Computed values

B₁₀N₈AsP (space group No. 21) was studied in GFN1-xTB (tight binding), where its V/N equals 7.1 Å3/atom.